Calculated properties

At the B2GP-PLYP-D3(BJ)//ωB97X-D3(BJ) level, the gas-phase EI fragmentation BFI$_2$ + e⁻ → [BFI]⁺ + I + 2e⁻ (remark: not checked against measurements) shows a thermochemical threshold at 0 K of 10.72 eV.
According to r2SCAN+rVV10, one Cd atom on a perfect, vacancy-free 1H-WS$_2$ ML sheet (freestanding) (at the top of the penetration barrier) has a distance from the sheet's mid-plane of 0.00 angstrom, a net atomic charge of Cd from Bader analysis of 0.47 e, a μ_Cd (Hirshfeld) of 0.00 μB, a net magnetic moment (spin) of 0 μB, a minimum Cd–S separation of 2.40 angstrom and a minimum Cd–W separation of 2.46 angstrom.